Simulation summary

1. amorphous InGaZnO4 (cooled at 3 K/ps), O atom (of a hydroxyl; neighbours Zn at 1.97 Å (which has 4 O), Zn at 2.05 Å (4 O), In at 2.23 Å (6 O); H at 0.988 Å; 0.99 Å from the defect) at interstitial H (charge +1; as a hydroxyl; nearest metals In at 2.3 Å, Zn at 2.4 Å, Zn at 2.4 Å, Ga at 2.7 Å and In at 2.8 Å): HSE06 on r2SCAN geometries (remark: such values missed their lab check; a learned potential made the glass; includes a lasting rearrangement of the glass) nuclear quadrupole coupling constant C_Q of ¹⁷O -4.43 MHz, electric field gradient asymmetry parameter 0.21
2. wurtzite ZnO alloyed with Mg at 25% of cation sites, with Mg filling contiguous (0001) planes in turn, Zn36Mg12O48 cell at zero stress, uniform ferroelectric switching through the h-BN-like structure: DFT (PBEsol) half the switched polarization along c 82.7 μC/cm²
3. amorphous phase of In-Ga-Zn-O with 1:1:2 cation stoichiometry, O atom (neighbours Zn at 1.88 Å (which has 3 O), Zn at 1.93 Å (5 O), Zn at 1.94 Å (4 O); 3.32 Å from the defect) at an O vacancy (charge 0; the missing O was bonded to 2 In and 2 Zn; nearest metals Zn at 1.7 Å, In at 2.0 Å, In at 2.1 Å, Zn at 2.4 Å and In at 3.2 Å): HSE06 on r2SCAN geometries (remark: such values missed their lab check; a learned potential made the glass) nuclear quadrupole coupling constant C_Q of ¹⁷O 3.97 MHz, electric field gradient asymmetry parameter 0.39
4. amorphous Si3N4 with 4.3 NH2 and 4.3 NH per nm², reaction N-H* + HfCp(NMe2)3 → N-Hf(C5H5)(NMe2)2* + HNMe2 (HfCp(NMe2)3 = (cyclopentadienyl)tris(dimethylamido)hafnium) at a full inhibitor layer of 1,2,4-triazole (bound by triazole + NH2* → C2H2N3* + NH3; 3.4 per nm²), 1.16 nm² cell, gas at 10 Pa: transition-state theory on rev-vdW-DF2//r2SCAN+rVV10 (remark: not checked against measurements; an unconfirmed saddle; its edge-sharing tetrahedra may be unusually reactive; one patch of a glass that a learned potential made; the slab has a lower form; with estimated vibrations) E_a(from adsorbed state, 250 °C) in the Arrhenius rate law 0.67 eV, log10 k_fwd (k_fwd in s⁻¹, adsorbed reactant) at 250 °C 6.6, log10 of the reaction probability per surface collision at 250 °C -7.8
5. HfBe5 in P6/mmm: r2SCAN meta-GGA length of lattice vector a 4.519 Å, lattice parameter c 3.435 Å; vs experiment: a = 4.519, c = 3.465 Å (D2d)
6. Ruddlesden-Popper Sr2TiO4, (001) film at -1% biaxial strain, space group I4/mmm, the ideal Ruddlesden-Popper cell's axes a ≤ b: DFT (PBEsol) (remark: not checked against measurements) length of lattice vector a 3.833 Å, lattice parameter b 3.833 Å, lattice parameter c 12.583 Å, unit-cell volume per formula unit (V/Z) 92.45 Å3, mean interoctahedral B–X–B bond angle 180.0 degrees
7. Ta(NtBu)(NEt2)3 adsorbed on bare α-Al2O3(0001), molecular adsorption, coverage 0.73 nm⁻²: rev-vdW-DF2//r2SCAN+rVV10 (remark: not checked against measurements; partly dissociated, with a bond stretched by over 18%) ΔE_ads (negative means binding) -3.43 eV
8. isolated Cu adatom on Mo(110) whose top layer contains Ge at a fraction of 1/4: DFT (PBEsol) (remark: the same calculation in r2SCAN+rVV10 missed its lab check on metal adatoms; the added element's arrangement is assumed) adatom adsorption energy E_ads (gas-phase atom as zero, negative if bound) -3.441 eV
9. gas-phase dissociative ionization e⁻ + GaH2(OSiMe3) → GaH(OSiMe3) + H⁺ + 2 e⁻: PBE0-D3(BJ)//ωB97X-D3(BJ) (remark: not checked against measurements) thermochemical threshold at 0 K 16.82 eV
10. layered hexagonal (held flat) Al0.75Sc0.25N with La on 8.33% of the cation sites, clamped to the wurtzite phase's (0001) plane at +3% biaxial strain, one quasi-random Al32Sc12La4N48 cell: r2SCAN+rVV10 effective CN of Al 3.9, mean bond distance of Al to its bonded neighbours 1.922 Å, effective CN of La 4.6, mean bond distance of La to its bonded neighbours 2.309 Å, effective CN of Sc 4.4, mean bond distance of Sc to its bonded neighbours 2.089 Å
11. gas-phase dissociative ionization e⁻ + SiCpMe → SiMe⁺ + Cp + 2 e⁻: B2GP-PLYP-D3(BJ)//ωB97X-D3(BJ) (remark: not checked against measurements) thermochemical threshold at 0 K 10.01 eV
12. pair of neutral N and Kr atoms in vacuum, lowest state found, φ defined by V(r) = (Z_1Z_2e²/4πε_0r)φ(r): scalar-relativistic r2SCAN (remark: not checked against measurements) Coulomb screening function at an internuclear distance of 0.9 Å 0.0185, Coulomb screening function at an internuclear distance of 1 Å 0.0125, Coulomb screening function at an internuclear distance of 1.1 Å 0.00838, Coulomb screening function at an internuclear distance of 1.2 Å 0.00568, Coulomb screening function at an internuclear distance of 1.3 Å 0.00393, Coulomb screening function at an internuclear distance of 1.4 Å 0.00282
13. AlN (wurtzite), B content 16.7% of all cation sites, B in alternate (0001) layers only, σ = 0, Al40B8N48 supercell, monodomain: DFT (PBEsol) (remark: not checked against measurements) piezoelectric coefficient e33 1.64 C/m2, piezoelectric coefficient e31 -0.47 C/m2, piezoelectric coefficient e15 -0.28 C/m2, e31,f -0.96 C/m2
14. gas-phase ion-pair formation e⁻ + Al(iBu) → Al⁺ + iBu⁻ + e⁻: CCSD(T)//ωB97X-D3(BJ) (remark: not checked against measurements) thermochemical threshold at 0 K 8.68 eV
15. V_O defect in the TiN(001)–m-HfO2(010)–TiN(001) sandwich, in m-HfO2, 9.9 Å from the outermost atomic plane of the electrode at interface 2, coordinated by 3 Hf, 9.4×10¹³ cm⁻²: LAK (remark: one site in one model; not checked against measurements) defect formation energy for electrons exchanged with the electrode Fermi level, with respect to O2 molecules 6.70 eV, electrode scavenging energy for this O, substituting an interior N that is pushed to or towards the interface, negative if favorable 6.96 eV, E_scav(O), this site → pre-existing V_N in the electrode (negative = exothermic) 2.26 eV, reaction energy for moving this site's oxygen atom to the nearer interface (negative = exothermic) 1.18 eV
16. hydroxylated monoclinic HfO2(-111), with 2.3 terminal OH and 2.3 bridging OH per nm², C atom (in C10H24MoN3; bonded to N and 3 C; C-N 1.49 Å, C-C 1.53 to 1.54 Å) of the adsorbed product of the step O-H* + Mo(NtBu)2(NMe2)2 → O-Mo(NtBu)2(NMe2)* + HNMe2, coverage 0.76 per nm²: r2SCAN+rVV10 (remark: the product may have lower forms) perpendicular height above the outermost heavy atom of the adsorbate-free substrate 1.8 Å
17. N2 adsorbed on Si-terminated tetragonal WSi2(112): rev-vdW-DF2 (remark: this method missed its lab check on binding energies) Gibbs free energy change on adsorption (harmonic) at 200 °C and 10 Pa 0.74 eV, Gibbs free energy change on adsorption (harmonic) at 300 °C and 10 Pa 0.91 eV, Gibbs free energy change on adsorption (harmonic) at 400 °C and 10 Pa 1.08 eV
18. clean GaN(11-20), reaction Ge (adatom) + Ga (top layer) → Ge (top layer) + Ga (adatom) (incorporation of an adatom), 1.14 nm² cell: ωB97M-V//r2SCAN+rVV10 (remark: not checked against measurements) ΔE_inc (negative if favourable) -0.55 eV
19. a-SiC:H with 42 at.% H (modeled as Si40C44H60), reaction Si-Si + NH3 → Si-NH2 + H-Si of one molecule with one Si-Si bond, at one 2.33 Å bond picked as typical, with the attacked Si bonded to 1 H, 1 C and 2 Si, and the leaving Si to 3 C and 1 Si at angles of 99°, 103° and 114° to the bond, at the transition state: r2SCAN+rVV10 (remark: the glass is a bond-switching model) Bader charge on the attacked Si atom 1.84 e, Bader charge of the leaving silicon 1.95 e, atoms-in-molecules (AIM) net charge of the molecule's nitrogen -1.48 e, Bader charge of the transferred hydrogen 0.07 e
20. gaseous CF3SH, name: trifluoromethanethiol: ωB97M-V//ωB97X-D3(BJ) ionization energy without geometry relaxation 10.94 eV, adiabatic ionization energy (AIE) 10.64 eV
21. gas-phase reaction CH3CH2CCH → CH2CCH + CH3: a collision-limit estimate on ωB97M(2)//PBE0-D3(BJ) with Lindemann falloff (remark: not checked against measurements) log10 of the upper-bound rate coefficient in s⁻¹ (300 °C, 100 Pa N2 buffer gas) -12.3
22. ferroelectric t-PbZr0.5Ti0.5O3(001) (space group P4mm) between O-terminated RuO2(101) electrodes in short circuit, 11 cation planes thick, ending in PbO, ordered alloy, rutile RuO2 strained to fit the film, single domain, planes counted from the interface that the polarization points away from: r2SCAN+rVV10 (remark: not checked against measurements; the electrode is strained by up to 5.5%; an interface reacted) N(E_F) in cation plane 7 2e-05 per eV per cation, N(E_F) in cation plane 8 0.00011 per eV per cation, N(E_F) in cation plane 9 0.00049 per eV per cation, N(E_F) in cation plane 10 0.0034 per eV per cation, N(E_F) in cation plane 11 0.033 per eV per cation
23. amorphous phase of In-Ga-Zn-O with 1:3:6 cation stoichiometry, In atom (with a share of the trapped electrons; neighbours O at 2.16, 2.18, 2.24 and 2.43 Å; nearest metal Zn at 2.60 Å; 5.08 Å from the defect) at interstitial H (charge -1; as a hydroxyl; nearest metals Zn at 2.4 Å, Ga at 2.4 Å, Zn at 2.6 Å, Ga at 2.9 Å and Zn at 3.2 Å): r2SCAN ΔSCF (remark: not checked against measurements; a learned potential made the glass; it may ionize in a larger cell; metals trap two of the electrons, and in HSE06 such forms are almost never as stable as charge +1; without the cell's charged background, about 0.2 eV higher per unit of positive charge) core-electron binding energy shift ΔCEBE of In 3d from the In mean in the defect-free film -0.67 eV
24. Li adatom on free-standing graphene with a hexavacancy (one six-membered ring missing) whose 6 rim atoms are replaced by N: r2SCAN+rVV10 (remark: this method missed its lab check) maximum binding energy over all sites, relative to the free atom (positive = bound) 4.69 eV, energy change on moving one Li atom from the bulk to its most stable site -3.07 eV, energy relative to an adatom on the pristine sheet at its deepest site -3.30 eV